DFT results

SnSSe (space group P21/m, #11), free-standing 2D crystal, 1 layer thick; PBE+D3(BJ); ionization energy 6.12 eV
AlInPAs (space group Cm); PBE0@PBE; calculated band gap 2.37 eV
antifluorite Rb2Se (space group Fm-3m), (111) surface, 9.2 Å film; r2SCAN+rVV10; electron affinity 1.05 eV
SnSi3 (space group Pmn21), (100) surface, 4.0 Å film, hydrogen-capped; r2SCAN; slab thickness between the outermost non-H nuclei 2.157 angstrom; closest contact distance among atoms other than hydrogen 2.339 angstrom
(11-20) BaHgO2 surface (space group R-3m, #166), 6.3 Å thick film; HSE06@PBE; calculated band gap 3.44 eV
ordered Hf0.5Ti0.5B (space group P21/m, #11); PBEsol; mean density of states in a window of roughly ±0.4 eV centred on E_F 0.533 states/eV per atom
(001) Ta2TiC3 surface (space group Immm, #71), 9.3 Å thick film; r2SCAN; workfunction 4.05 eV
CsCl-type MgPd (space group Pm-3m, #221), neutral Pd_Mg defect, 32 atoms/cell; r2SCAN; average outward movement of the atoms coordinating the defect site 0.036 angstrom; max. displacement of host atoms 0.066 angstrom
Li3Ag (space group Fm-3m), (110) surface, 11.3 Å film; r2SCAN (remark: doubtful: it includes the strain energy of another functional's geometry); E_surf 0.63 J/m^2
(100) TiSnO4 surface (space group I-4m2, #119), 7.8 Å thick film; AM05; calculated smallest valence-to-conduction band gap at the same k-point 2.804 eV
V2CoNiSiGe (space group I212121); BLYP (remark: doubtful: it includes the strain energy of another functional's geometry); heat of formation -0.30 eV atom⁻¹
TiO2(B) (space group C2/m, #12), N_O defect (site 3 of 4), 3.12% N-doped; r2SCAN (remark: doubtful); calculated width of the largest electronic gap close to E_F 1.208 eV; vs experiment: TiO2 (TiO2 (B), C2/m): band gap 3.0 eV (n-type)
Ga3PSb2 (space group I-4m2), (100) surface, 4.2 Å film; PBE; electron affinity 4.11 eV
HfSi3O8 (space group C2/m, #12), neutral V_Si defect (site 2 of 2), 24 atoms/cell; PBEsol (remark: doubtful: the moment doesn't fit the electron count, so bands are partly filled on this k-mesh); total spin magnetic moment of the cell 2.545 Bohr magnetons; largest local magnetic moment (spin contribution) 0.391 Bohr magnetons
ordered Al0.75Ga0.25Sb0.25As0.75 (space group R3m, #160); r2SCAN; harmonic mean of the directional hole effective masses 0.203 mₑ; isotropic shear modulus μ (Hill approximation) 41.50 GPa; Young's modulus (Voigt–Reuss–Hill average) 103.7 GPa; ΔE_mix vs. P-43m Al4SbAs3 and P-43m Ga4SbAs3 2.680 meV per atom; Poisson's ratio from the Hill-averaged bulk and shear moduli 0.249; empirical-model Hv 6.266 GPa
(110) Zn2SiO4 phase II surface, 12.4 Å thick film; PBEsol; calculated band gap 2.21 eV; vs experiment: bulk Zn2SiO4 (willemite, R-3): band gap 5.4 eV